Simulation summary

According to PBEsol, ordered ZnSe0.5Te0.5 [P2] ((100) in-plane biaxial strain of -1.2%) has a volume of 22.3 Å³ per atom.